{"formula": "(010) Ga2InP2As surface", "sg": "Cm, monoclinic", "case": "film thickness 4.0 Å", "xc": "vdW-DF", "CBM depth below vacuum [eV]": 3.51}
{"formula": "TiSnS4", "sg": "I-4", "case": "neutral Ti vacancy, 30-atom cell", "xc": "AM05", "computed largest energy gap near the Fermi level [eV]": 1.011, "computed ε(lowest unoccupied) − ε(highest occupied) [eV]": 1.011}
{"formula": "Hg2CdS3", "sg": "P3m1, trigonal", "case": "Li at the Cd position (LiCd), 1 of 4 replaced", "xc": "HSE06", "remark": "doubtful", "total spin moment per cell [μB]": 0.498, "maximum atom-resolved spin moment [μB]": 0.035}
{"formula": "(11-20) In2NSb surface", "sg": "R3m, rhombohedral", "case": "film thickness 3.9 Å", "xc": "PBEsol", "CBM depth below vacuum [eV]": 4.02}